Calculated properties

formula  symmetry  method  shear modulus [GPa]  elastic modulus (E) [GPa]  observed
Cs2Si2Te2S3  P213  r²SCAN+rVV10  4  10  -
schafarzikite-type MgSb₂O₄  -  r²SCAN+rVV10  23  61  -
Ba₂MgAsP  Cmc2₁  r²SCAN+rVV10  24  59  -
Cs₂NaPt₃RhTe₆  R3̄m  r²SCAN+rVV10  17  45  -
rock-salt BaS  Fm3̄m  r2SCAN  26  65  -
strontium lead oxide (SrPb₂O)  I4/mmm  r²SCAN+rVV10  24  63  -
Al₂GeV₂O₁₀  Cmcm  r²SCAN+U  74  184  -
Hf-Ti-Ta-Al compound Hf₈Ti₃Ta₅Al₁₂  P6mm  r2SCAN  105  253  -
Mg₂Ga₂Sb₂TeSe  Pm  r²SCAN+rVV10  22  57  -
Cu-Ga-Al compound Cu₃Ga₃Al₄  Im3̄m  r2SCAN  29  80  -
Na₃Li₂Cu₃Ti₄O₁₂  P1̄  r²SCAN+U  54  141  -
lanthanum scandium molybdenum oxide (La₇ScMo₆O₃₀)  R3̄  r²SCAN+U  57  145  -
cadmium telluride (CdTe)  -  r²SCAN+rVV10  14  37  shear modulus = 14.2 GPa, Young's modulus = 38 GPa (polycrystal, 298 K)
Be2GeSiN4  P21  r2SCAN  171  409  -
Sc₂B₂N  R3̄m  PBEsol  182  419  -
Th-Os compound ThOs₂  P6₃/mmc  r2SCAN  32  90  -